Compound, System, Theory, Remark, C_Q (e²qQ/h) of ⁶⁷Zn [MHz]
a-InGaZnO4 (cooling rate 3 K/ps), "Zn atom (bonded to 4 O at 1.92 to 1.95 Å), defect-free, melt-quenched sample 5", r2SCAN with semicore states, such values missed their lab check; a learned potential made the glass, 12.6